{"formula": "ZnHgMg2Sb4", "sg": "Pc, no. 7", "case": "(001) face", "xc": "r²SCAN", "surface energy σ [J/m2]": 0.37}
{"formula": "InBiSe2", "sg": "P4/mmm, no. 123", "xc": "r2SCAN+rVV10", "mean atomic volume [Å³ per atom]": 26.9}
{"formula": "Pr8YGa", "sg": "P-3m1", "xc": "r²SCAN", "remark": "4f moments left out", "magnetic moment [μB per atom]": 0.00}
{"formula": "WMnCs2N4", "sg": "Cm, no. 8", "xc": "r²SCAN", "K0 [GPa]": 91}
{"formula": "InSiPS", "sg": "P63mc, no. 186", "xc": "r2SCAN+rVV10", "calculated bandgap [eV]": 0.97}
{"formula": "CoZn7Te8", "sg": "Pmm2, no. 25", "xc": "r2SCAN+rVV10", "thermal-conductivity-weighted median phonon mean free path at 300 K from r2SCAN BTE calculations [nm]": 572.5, "4-phonon to total scattering rate ratio for heat-carrying modes (phonon BTE, r2SCAN, 300 K) [%]": 19.5, "r²SCAN+vdW ratio κph(50 nm grains)/κph(bulk) at 300 K [%]": 23}
{"formula": "PtO2", "sg": "R-3m", "xc": "optB86b-vdW", "mean atomic volume [Å³ per atom]": 12.2}
{"formula": "SnP2O6", "sg": "R-3, no. 148", "case": "temperature: 300, grain: 20", "xc": "r²SCAN", "LTC in the direction of easiest heat flow at 300 K from the phonon Boltzmann equation at the r2SCAN level [W m-1 K-1]": 14.89, "κL (avg., isotopically pure, 300 K, r2SCAN-BTE) [W m-1 K-1]": 14.97, "4-phonon to total scattering rate ratio for heat-carrying modes (phonon BTE, r2SCAN, 300 K) [%]": 8.6, "thermal-conductivity-weighted median phonon mean free path at 300 K from r2SCAN BTE calculations [nm]": 58.4, "κph,a (300 K, r2SCAN BTE) [W m-1 K-1]": 14.65, "b-axis lattice thermal conductivity at 300 K from the Boltzmann transport equation with r2SCAN [W m-1 K-1]": 14.65}
{"formula": "zircon-type VScO4", "case": "gap: HSE06, wavelength: 193, period: 100, width: 30, height: 150", "xc": "Meep, on r2SCAN with the gap of HSE06", "wire-grid polarizer extinction ratio at 193 nm [dB]": 35.4, "pass-axis transmittance of the wire grid at 193 nm [%]": 24}
{"formula": "TaTiC2", "sg": "P63/mmc, no. 194", "xc": "r²SCAN", "shear modulus of elasticity [GPa]": 151, "elastic modulus [GPa]": 386}
{"formula": "Bi2Y5O6F9", "sg": "Pc, no. 7", "case": "temperature: 300", "xc": "Boltzmann equation in PET-MAD, on a structure that the potential relaxed and DFT didn't", "average lattice thermal conductivity at 300 K from the Boltzmann transport equation with a machine-learned potential [W m-1 K-1]": 1.39, "largest principal value of the lattice thermal conductivity tensor at 300 K (machine learning interatomic potential, phonon BTE) [W m-1 K-1]": 1.81, "lattice thermal conductivity along the least conductive direction at 300 K (BTE, machine-learned potential) [W m-1 K-1]": 1.14, "κph anisotropy ratio (max/min, 300 K, MLFF + BTE)": 1.59, "average isotopically pure lattice thermal conductivity at 300 K (BTE, machine-learning potential) [W m-1 K-1]": 1.39, "MLIP-BTE average phonon linewidth normalized by frequency at 300 K [%]": 4.50}
{"formula": "PtHfSb", "sg": "F-43m, no. 216", "xc": "r2SCAN+rVV10", "ωp,a [eV]": 4.07, "plasma frequency ωp along b [eV]": 4.07, "intraband plasma frequency for c-axis polarisation [eV]": 4.07, "ωp (maximum over directions) [eV]": 4.07}
{"formula": "TaFe7O12", "sg": "P1, no. 1", "xc": "r²SCAN", "heat of formation [eV atom⁻¹]": -1.87}
{"formula": "SnCu2Li", "sg": "Pmmn, no. 59", "xc": "r²SCAN", "magnetic moment [μB per atom]": 0.00}
{"formula": "ZnMgO2", "sg": "P3m1, no. 156", "case": "temperature: 300", "xc": "Boltzmann equation in the hybrid HSE06", "HSE06-BTE ⟨κl⟩ at 300 K [W m-1 K-1]": 49.27, "LTC in the most thermally resistive direction at 300 K from the phonon Boltzmann equation at the HSE06 level [W m-1 K-1]": 38.64, "anisotropy factor κ_lat(max)/κ_lat(min) at T = 300 K from the BTE with the HSE06 hybrid functional": 1.41, "average phonon linewidth-to-frequency ratio at 300 K from the Boltzmann transport equation with HSE06 [%]": 0.84, "wave-like tunneling fraction of κL at 300 K from the Boltzmann transport equation with HSE06 [%]": 0.22}
{"formula": "CsFeAl2F9", "sg": "C2/c", "case": "temperature: 300", "xc": "r²SCAN", "4-phonon to total scattering rate ratio for heat-carrying modes (phonon BTE, r2SCAN, 300 K) [%]": 12.8, "thermal-conductivity-weighted median phonon mean free path at 300 K from r2SCAN BTE calculations [nm]": 2.9}
{"formula": "WCs3O3N", "sg": "P213, no. 198", "xc": "r²SCAN", "heat of formation [eV atom⁻¹]": -1.78}
{"formula": "Sb2As", "sg": "P-3m1, no. 164", "xc": "G0W0 from r2SCAN", "hot-electron lifetime at 2 eV (G0W0) [fs]": 8.2, "electron inelastic mean free path λ at 2 eV in the G0W0 approximation [nm]": 11.7, "electron inelastic mean free path λ at 5 eV in the G0W0 approximation [nm]": 2.8, "hot-hole lifetime at 2 eV (G0W0) [fs]": 9.5, "hole IMFP at 2 eV (G0W0) [nm]": 11.0}
{"formula": "AlAg2BO4", "sg": "I-4, no. 82", "xc": "r²SCAN", "mean atomic volume [Å³ per atom]": 10.9}
{"formula": "Pt3NiH2", "sg": "P-3m1, no. 164", "xc": "r²SCAN", "crystallographic density Dx [g/cc]": 16.98, "cohesive energy per atom [eV atom⁻¹]": 4.40, "Fermi-level density of states [per eV per atom]": 0.655}
{"formula": "PdCoFe4", "sg": "P3m1, no. 156", "xc": "r²SCAN", "K0 [GPa]": 181}
{"formula": "KCs4GeAs3", "sg": "Pnma, no. 62", "xc": "HSE06", "calculated lowest direct bandgap [eV]": 1.33, "crystallographic density Dx [g/cc]": 4.12, "formation energy ΔEcp relative to the most competing phases [meV per atom]": 3}
{"formula": "Sn2B3N3F4", "sg": "P1, no. 1", "xc": "HSE06", "heat of formation [eV atom⁻¹]": -1.77}
{"formula": "rocksalt GeS", "sg": "Fm-3m, no. 225", "xc": "r2SCAN+D4", "magnetic moment [μB per atom]": 0.00}